Computed values

TaMnPt2 in I4/mmm
functional: PET-OMat-S (machine-learned potential)
formation energy per atom: -0.59 eV per atom